Simulation summary

LiBeP (F-43m, no. 216) by GGA-PBEsol => electron effective mass 0.29 m_e
NaGaSe2 (I-42d) by GGA-PBEsol => electron effective mass 0.20 m_e
Fr2Ag3I2Br3 (C2/m) by optB86b-vdW => electron effective mass 0.27 m_e
NaNCO (R3m, no. 160), under 2.5 GPa by r²SCAN+rVV10 => electron effective mass 0.61 m_e
BeCd3Se2Te2 (Fmm2, no. 42) by r²SCAN+D3(BJ)-ATM => electron effective mass 0.13 m_e
Cs3Li3P2 (R-3m) by WC => electron effective mass 0.22 m_e
GaAlBAs3 (P3m1) by TM => electron effective mass 0.13 m_e
ordered Na0.25Li0.75HSe (C2, no. 5) by optB88-vdW => electron effective mass 0.39 m_e
NaAgCdGeO4 (I-4, no. 82) by r²SCAN => electron effective mass 0.32 m_e
SnCd2Te3 (Pmn21, no. 31) by r²SCAN => electron effective mass 0.47 m_e
Li3Lu2ScPt3Sn3 (Imm2) by HSE (remark: doubtful) => electron effective mass 0.67 m_e
Zn3Be3Se5Te (P3m1, no. 156) by r²SCAN+SOC => electron effective mass 0.18 m_e
Cs3RbTe2 (P-4m2) by r²SCAN+D3(BJ) => electron effective mass 0.33 m_e
BTeF (R3m, no. 160) by r²SCAN+D3(BJ) => electron effective mass 0.34 m_e
Cs2Na2HgSb2 (R-3m, no. 166) by GGA-PBEsol => electron effective mass 0.26 m_e
Fr5HF4 (I4/m, no. 87) by r²SCAN => electron effective mass 0.60 m_e
K3Bi3Te2SSe3 (Cm, no. 8) by GGA-PBEsol => electron effective mass 0.17 m_e
sodium trisulfide (Fdd2, no. 43) by GGA-PBEsol (remark: doubtful) => electron effective mass 0.94 m_e
Zr3PtS4Se2Te2 (P1, no. 1) by rev-vdW-DF2 (remark: doubtful: the gap is so narrow that the bands may be inverted) => electron effective mass 0.47 m_e
ScAsO4 (I41/a) by GGA-PBEsol => electron effective mass 0.85 m_e
BaB2HfO6 (R-3, no. 148) by mBJ => electron effective mass 1.80 m_e
ordered Mg0.8Zn0.2S (I-4m2, no. 119) by mBJ => electron effective mass 0.34 m_e
ZnIn3AsS4 (P1) by HSE => electron effective mass 0.18 m_e
ordered Sr0.5Ca0.5I0.25Br1.75 (Cm, no. 8) by r²SCAN (remark: doubtful) => electron effective mass 0.64 m_e
SrCdNBr (R-3m, no. 166) by r²SCAN => electron effective mass 0.22 m_e
Ga3Al3Te2SeS3 (P31m, no. 157) by mTASK => electron effective mass 0.58 m_e
BeCdGeS4 (I-4, no. 82) by LDA => electron effective mass 0.24 m_e
Sr3As2 (P-3m1) by r²SCAN+D4 => electron effective mass 0.43 m_e
LiMgTeI (P3m1, no. 156) by r²SCAN => electron effective mass 0.22 m_e
ordered Mg2Si0.5Ge0.5O4 (F-43m, no. 216) by WC => electron effective mass 0.36 m_e
HfZrTiS6 (P3m1) by vdW-DF-cx (remark: doubtful) => electron effective mass 1.00 m_e
K2GeH6 (Fm-3m, no. 225) by r²SCAN => electron effective mass 0.41 m_e